Task: estimate the DFT-PBEsol result for a neutral Cr vacancy defect in CrPt4 (C2/m) (simulation box of 30 atoms).
Answer: mean radial displacement of the defect's first coordination shell (positive outward) -0.011 Å and maximum host-atom displacement 0.027 Å

Task: estimate the DFT-r2SCAN result for a neutral Ti vacancy (site 2 of 2) in Ti2WNb2C5 (R3m) (40-atom cell).
Answer: mean radial displacement of the defect's first coordination shell (positive outward) 0.057 Å and maximum host-atom displacement 0.159 Å

Task: estimate the DFT-r2SCAN result for neutral Nb on the Ru site in TiNbWRu (Pmmm) (simulation box of 32 atoms).
Answer: mean radial displacement of the defect's first coordination shell (positive outward) 0.047 Å and maximum host-atom displacement 0.059 Å

Task: estimate the r²SCAN+D3(BJ) result for neutral Mg on the Te site (4-fold site) in MgGa2Te4 (R-3m) (simulation box of 28 atoms).
Answer: mean radial displacement of the defect's first coordination shell (positive outward) 0.192 Å and maximum host-atom displacement 0.246 Å

Q: What does DFT-PBEsol give for a neutral O vacancy defect (site 2 of 2) in 4H-BaCrO3 (simulation box of 40 atoms) (remark: not the ground state)?
A: The mean radial displacement of the defect's first coordination shell (positive outward) is 0.136 Å and the maximum host-atom displacement is 0.265 Å.

Q: What does DFT-r2SCAN give for a neutral Ni vacancy defect (next to 4 Ni and 8 Pt) in NiPt (C2/m) (simulation box of 32 atoms)?
A: The mean radial displacement of the defect's first coordination shell (positive outward) is -0.009 Å and the maximum host-atom displacement is 0.036 Å.

Q: What does DFT-r2SCAN give for neutral Ta on the Ru site (next to 4 Nb, 6 Ru and 4 Ta) in ordered Ta0.4Nb0.6Ru (P2/m) (simulation box of 30 atoms)?
A: The mean radial displacement of the defect's first coordination shell (positive outward) is 0.017 Å and the maximum host-atom displacement is 0.057 Å.

Task: estimate the DFT-r2SCAN result for a neutral P-on-Al antisite in In3AlP3Sb (Cm) (32-atom cell).
Answer: mean radial displacement of the defect's first coordination shell (positive outward) 0.035 Å and maximum host-atom displacement 0.360 Å

Q: What does DFT-r2SCAN give for neutral Se on the Sc site (site 2 of 3) in Sc5Se8 (C2/m) (simulation box of 26 atoms)?
A: The mean radial displacement of the defect's first coordination shell (positive outward) is -0.010 Å and the maximum host-atom displacement is 0.133 Å.

Q: What does DFT-r2SCAN give for a neutral Pt-on-Al antisite (11-fold site) in Co2PtCu4Al3 (P3m1) (30-atom cell)?
A: The mean radial displacement of the defect's first coordination shell (positive outward) is -0.020 Å and the maximum host-atom displacement is 0.203 Å.

Q: What does r²SCAN+D3(BJ) give for neutral S on the Se site (site 3 of 4) in TaPt2S2Se4 (Cm) (simulation box of 27 atoms)?
A: The mean radial displacement of the defect's first coordination shell (positive outward) is 0.001 Å and the maximum host-atom displacement is 0.296 Å.

Task: estimate the DFT-r2SCAN result for a neutral Ge vacancy (site 3 of 8) in Sn5Ge8C (Cm) (42-atom cell).
Answer: mean radial displacement of the defect's first coordination shell (positive outward) -0.590 Å and maximum host-atom displacement 1.837 Å